DFT results

Formula & Symmetry & System & Functional & Remark & Result \\
\hline
Si3Ge (space group P-4m2) in which Te replaces 0.521% of the Si atoms (1.9×10²⁰ cm⁻³) & - & ordered alloy, periodic array of neutral dopants, site beside 2 Si and 2 Ge, at the undoped r2SCAN lattice, site symmetry mm2, no spin-orbit coupling & LAK on r2SCAN geometries & the same calculation in HSE06 missed its lab check; another form is close in energy, and other methods may prefer it & calculated change in the band gap on doping (between the host-like band edges) -0.024 eV \\
β-Si3N4(10-10) (clean surface) & - & etch step F2(g) → 2 F (each on 1 Si), with the surface's N-Si and N-Si and N-Si parted (F2 breaking its F-F bond), 1.32 nm² cell & r2SCAN+rVV10 & not checked against measurements & reaction energy (from the separated reactants to the product) -11.55 eV \\
the reaction HCHO* → HCO* + H* on Mo(110) precovered with 2.9 (CH3)3CN per nm² & - & 1.75 nm² cell & RPBE//rev-vdW-DF2 & any barrier to entering the layer is left out & energy of the transition state relative to the gas-phase reactant -0.70 eV \\
ScAl3 & Pm-3m & randomly distributed substitutional Ta on Sc sites, 5.8 per 100 lattice sites, or 23% of the Sc sites & PBEsol & - & density 3.94 g/cm³; volume change from the perfect crystal with as many sites (uncertain by 0.5 points or more) -2.2 % \\
Si(111) terminated with one Br per outermost Si atom & - & etch step F(g) → F (on the site's own Si), with none of the surface's bonds parted (the first reaction of F• near the Si-Si back bond of (*Si)3SiBr), 1.15 nm² cell & r2SCAN+rVV10 & not checked against measurements; its electronic state is in doubt & reaction energy (from the separated reactants to the product) -2.68 eV \\
gas-phase conversion of TaBr3F2 to TaBr2F3 via protonolysis by HF with release of HBr & - & - & PBE0-D3(BJ)//ωB97X-D3(BJ) & the same calculation in ωB97M-V missed its lab check on activation energies & activation enthalpy at 298 K (from separated reactants, singlet path) -7.7 kJ/mol \\
amorphous Ga-Zn oxide (Ga:Zn = 5:1) & - & Ga atom (bonded to 4 O; 3.52 Å from the defect) at an O vacancy holding one H (charge +1; as H on metal; the missing O was bonded to 2 Ga and 1 Zn; nearest metals Ga at 2.0 Å, Ga at 2.0 Å, Zn at 2.6 Å, Ga at 3.1 Å and Ga at 3.3 Å) & LAK on r2SCAN geometries & such values missed their lab check; a learned potential made the glass; the sign means little, as η is near 1 & quadrupole coupling C_Q of ⁷¹Ga -9.5 MHz \\
a-HfO2 surface at a coverage of 6.7 OH/nm² & - & band of the skeletal bend at Hf bonded to six O (mixed with the skeletal bend at Hf bonded to Cl and six O; antisymmetric Hf-O stretch of OH bonded to two Hf; one mode per cell) at the reacting site after the step O-H* + O-HfCl3* → (O)2HfCl2* + HCl (earlier: HfCl4 binds at O-H and loses Cl as HCl), 1.2 nm² cell & r2SCAN+rVV10 & one small patch, and a learned potential made the glass; the product may have lower forms; less sure, as it couples to atoms that were held & share of the named motion in the band 24 % \\
α-Ga2O3 (R-3c) with Ce/(Ce+Ga) = 6.25% (2.6×10²¹ cm⁻³) & - & periodic array of neutral dopants, at the undoped r2SCAN lattice & r2SCAN & not checked against measurements & mean linear lattice strain if the cell were freed 1.257 %; lattice strain along c if the cell were freed 0.149 %; lattice strain perpendicular to c if the cell were freed 1.811 %; linear lattice strain per dopant density 4.85 Å³; calculated change in the band gap from the dopants' lattice strain alone -0.445 eV \\
gaseous MoH2Cl2 & - & - & ωB97M-V//ωB97X-D3(BJ) & - & ground-state spin multiplicity 3 \\
MgO & - & complex formed by nitrogen replacing oxygen and nitrogen replacing oxygen (N_O–N_O), charge +4, C2v symmetry, local vibrational mode: the only one, mainly a stretch of N-N & PBEsol at r2SCAN's lattice & its lab check passed, but had no case like this & harmonic wavenumber 2034 cm-1 \\
amorphous InGaZnO4 with 6.9 OH per nm² & - & surface O atom (bonded to Ga and In, and to Zr of the adsorbate; 0.4 Å below the adsorbate-free surface's top heavy atom) beside reacted Zr(NEtMe)4 (turned into C12H33N4Zr (with H from the slab, on Ga and O)), coverage 0.43 per nm² & PBEsol ΔSCF on r2SCAN+rVV10 geometries & its lab check passed, but had no case like this; one small patch, and a learned potential made the glass; the surface is metastable, as it has a lower form; other products may be lower & core-level O 1s binding energy (from the vacuum level of the adsorbate-free surface, calibrated to one measured line) 534.49 eV; core-level O 1s binding-energy shift (relative to the substrate's own line) -0.15 eV \\
amorphous In-Zn oxide (In:Zn = 1:5) & - & O atom (neighbours Zn at 1.95 Å (which has 4 O), Zn at 1.96 Å (4 O), Zn at 1.96 Å (4 O), Zn at 2.01 Å (4 O)), defect-free, quenched sample 4, 1 eV broadening, energy scale calibrated to ZnO's measured peak & LAK with a full core hole on r2SCAN geometries & not checked against measurements; a learned potential made the glass & peak cross-section of the O K-edge absorption (1st of 3 peaks) 1.14 Mb; peak cross-section of the O K-edge absorption (2nd of 3 peaks) 0.46 Mb; peak cross-section of the O K-edge absorption (3rd of 3 peaks) 0.35 Mb \\
Zn2SnO4 & P4122 & La on Sn's site & DD-RSH-CAM & the carriers may be the host's own; a charge may not be stable; this method missed its lab check & highest stable charge 1 e \\
9.7 nm⁻² geminal-silanol α-quartz SiO2(0001) modified by 0.7 nm⁻² HF & - & recoil ejection of SiF(OH) from the surface, kick along the outward normal to the group SiF(OH) as a whole, which has 2 Si-O bonds to the surface and whose Si lies 3.17 Å below the highest atom, 1.44 nm² cell at 0 K, one trajectory after a recoil of 18.82 eV & r2SCAN molecular dynamics & may be off, as the trajectory didn't conserve energy well & gain in potential energy (at 138.2 fs) 11.60 eV; gain in potential energy (at 175.55 fs) 12.84 eV; gain in potential energy (at 218.84 fs) 12.61 eV; gain in potential energy (at 251.13 fs) 12.71 eV; gain in potential energy (at 281.71 fs) 12.75 eV \\
free-standing (001) slab of polar orthorhombic (Pca21) Hf0.5Zr0.5O2 with 6 cation layers & - & polar axis c, Hf and Zr in alternate planes, 1×2 cell, with 3 × (F⁻ added on the positive face and O replaced by F on the negative face) per 53 Å² cell & LDA on r2SCAN+rVV10 geometries & not checked against measurements; includes the effect of the field from its faces' net charge; it may have no barrier to the lower form; rough, as the bare film leaves this phase; only metastable & energy change from the bare film (per pair of charges put on the faces, taking up HF and giving off H2O, negative if favorable) -2.491 eV \\